Computed values

## orthorhombic ScAgGaSn [Pmmm]
r2SCAN results
modulus of elasticity in shear: 40.3 GPa
tensile modulus: 104 GPa
Poisson's ratio σ: 0.29
mass per unit volume: 7.29 g/cc
bulk modulus: 83.5 GPa
universal anisotropy index A^U: 0.13

## monoclinic InAl7N8 [Cm]
r²SCAN shifted to the HSE06 gap results
refractive index for 589 nm light polarised parallel to the b-axis: 2.09
index of refraction at 589 nm almost perpendicular to the ab-plane: 2.09
n(589 nm) at 4° from the a axis: 2.13

## C5H13ClN2O2 [P21]
r²SCAN+rVV10 results
ΔE_hull: 81 meV atom⁻¹
atomization energy per atom: 4.19 eV/atom
mass per unit volume: 1.46 g/cc

## rhombohedral La2ScCo9 [R-3m]
r2SCAN results
density of states at the Fermi level: 0.81 per eV per atom

## Dy3Zn11 [Immm]
r2SCAN results
unscreened Drude ħω_p: 4.25 eV
lowest of the three principal unscreened plasma energies: 3.57 eV
lowest plasmon frequency: 13.45 eV
Q_LSP (−ε′/ε″) at 633 nm: 0.45
opaque-surface solar absorptance α_sol: 36 %
T_vis of a 10 nm film: 23 %

## YIrGe [P4/nmm]
r2SCAN results
colour parameter L*: 76
colour parameter a*: -3
CIE b*: 0.00
CIELAB chroma C*: 3

## orthorhombic Mg5Ga3 [Cmmm]
r2SCAN results
Re(ε) at 633 nm: -26
imaginary permittivity ε″ at 633 nm: 27

## RbTl(BH4)2 [R-3m]
HSE06 results
computed bandgap: 5.57 eV